DFT results

VW7 in No. 123 by DFT-r2SCAN → bulk modulus 305 GPa
TiSnPtSe6 in P3m1, +2% uniaxial strain along [1-100] by rev-vdW-DF2 → volume 23 Å³/atom
ordered RbKZnSn0.5Si0.5 in No. 38 by MACE-MPA-0 (machine-learned potential) → bulk modulus 13 GPa
Fe3Pd4 in R3 by DFT-PBEsol → formation energy 0.0 eV/atom
YTiCl6 in Fm-3m by SCAN+rVV10 → density of states within about 0.2 eV of the Fermi level 0.750 states/eV per atom, spin polarisation near the Fermi level 100 %, largest spin moment on one atom 0.874 μB
W8Zn in No. 139 by PET-OMat-S (machine-learned potential) → lowest optical phonon at the zone centre (negative if imaginary) 87.30 cm⁻¹
UAsS in No. 139 by DFT-PBEsol → bulk modulus 108 GPa [experiment: UAsS (P4/nmm): bulk modulus 105 GPa]
Sc2Au2Cd3 in No. 166 by DFT-r2SCAN → volume 21 Å³/atom
LuTi3N4 in No. 194 by MACE-MPA-0 (machine-learned potential) → formation energy -1.8 eV/atom
ordered Sn0.25Si0.75O2 in No. 5 by DFT-HSE06 → formation energy -2.5 eV/atom
Rh4Zn3As in No. 139 by DFT-r2SCAN → density of states within about 0.2 eV of the Fermi level 0.245 states/eV per atom
Sn3Si in I-42d by DFT-PBEsol → formation energy 0.1 eV/atom
CH7P7O4 in No. 7, at 3 GPa by r2SCAN+D3(BJ) (remark: doubtful) → electron effective mass 1.59 m_e
FePtPdNi in No. 10 by MACE-MPA-0 (machine-learned potential) → formation energy -0.1 eV/atom
A-type Ce2O3 by DFT-HSE06 → magnetic moment 0.4 μB/atom
TaCoSi in No. 216 by SevenNet-l3i5 (machine-learned potential) → bulk modulus 173 GPa